Computed values

Within PBE, the (110) face of L21 Ru2FeSn (t_film = 8.7 Å) is found to have a net magnetic moment μ of 0.9 μ_B/atom.
A sheet of CoC2N2S2 (C2/m) (2 layers) was studied in LDA, where its net magnetic moment μ equals 0.1 μ_B/atom.
O3-type NaCrS2 was studied in LAK, where its net magnetic moment μ equals 0.8 μ_B/atom.
The (001) surface of Fe2Co3 (I4/mmm) (14.2 Å film) was studied in PBEsol, where its net magnetic moment μ equals 2.1 μ_B/atom.
A (001)-oriented film of MnAlGe (manganese aluminum germanide) (approximately 12 Å thick, with Mg on the outermost Al sites) was studied in PBEsol, where its net magnetic moment μ equals 0.6 μ_B/atom.
Within PBEsol, ordered CrSe0.5Te0.5 (P4mm, tetragonal) is found to have a net magnetic moment μ of 0.2 μ_B/atom.
Within LDA, hcp Co (P63/mmc) is found to have a net magnetic moment μ of 1.7 μ_B/atom. When it is measured, the saturation moment per atom is 1.7 μB (0 K).
The (11-20) face of RhCo intermetallic (R-3m, rhombohedral) (t_film = 5.2 Å) was studied in r2SCAN, where its net magnetic moment μ equals 1.6 μ_B/atom.
Within LDA, the (110) surface of CrS2 (I-42d) (7.2 Å film) (remark: doubtful: the cells may differ in a second way, such as a distortion that only some of them made, so their differences needn't come from the stated change) is found to have a net magnetic moment μ of 0.5 μ_B/atom.
Within WC, a (001)-oriented film of Co2CuAl intermetallic (roughly 8 angstroms thick, using the ordered phase's crystallographic axes, outermost aluminum atoms replaced by indium) is found to have a net magnetic moment μ of 0.6 μ_B/atom.
Within PBEsol, the (11-20) face of FePd intermetallic (R-3m, rhombohedral) (t_film = 6.7 Å) is found to have a net magnetic moment μ of 1.7 μ_B/atom.
Within LDA, Pr (P63/mmc, hexagonal) is found to have a net magnetic moment μ of 1.8 μ_B/atom.
Within r2SCAN+rVV10, the (001) surface of CoRu (Cmcm) (11.7 Å film) is found to have a net magnetic moment μ of 0.8 μ_B/atom.
The (100) face of FePtPd2Ni2 intermetallic (C2, monoclinic) (t_film = 8.7 Å) was studied in PBE, where its net magnetic moment μ equals 0.9 μ_B/atom.
Within PBEsol, the (110) surface of Heusler MnNi2Ge (Fm-3m) (4.0 Å film) is found to have a net magnetic moment μ of 1.2 μ_B/atom.
TiTaO4 (titanium tantalum oxide) (Cmmm, orthorhombic) was studied in optB88-vdW, where its net magnetic moment μ equals 0.1 μ_B/atom.
Within PBE, a sheet of CdCl2-type CoCl2 (R-3m) (2 layers) is found to have a net magnetic moment μ of 1.0 μ_B/atom.
The (100) face of CsCrCl3 (cesium chromium chloride) (C2/m, monoclinic) (t_film = 6.2 Å) was studied in PBEsol (remark: not the ground state), where its net magnetic moment μ equals 0.8 μ_B/atom.
The (010) face of Na2CoRuO4 (sodium cobalt ruthenium oxide) (C2/m, monoclinic) (t_film = 6.1 Å) was studied in PBE (remark: doubtful), where its net magnetic moment μ equals 0.6 μ_B/atom.
Within LDA, the (110) face of Mn3Al intermetallic (Fm-3m, cubic) (t_film = 8.1 Å) (remark: not the ground state; doubtful: the cells may be in different spin or electronic states, so their differences needn't come from the stated change) is found to have a net magnetic moment μ of 0.7 μ_B/atom.
Within PBE, the (10-10) surface of MnNbP2 (P-3m1) (11.5 Å film) is found to have a net magnetic moment μ of 0.7 μ_B/atom.
The (100) face of orthorhombic GdScO3 (t_film = 11.5 Å) was studied in r2SCAN, where its net magnetic moment μ equals 1.4 μ_B/atom.
A nanosheet of VMoO5 (vanadium molybdenum oxide) (P4/n, tetragonal) (1 ML) was studied in vdW-DF-cx, where its net magnetic moment μ equals 0.1 μ_B/atom.
The (110) face of Fe2PtNi intermetallic (Pmmm, orthorhombic) (t_film = 8.5 Å) was studied in PBEsol, where its net magnetic moment μ equals 1.7 μ_B/atom.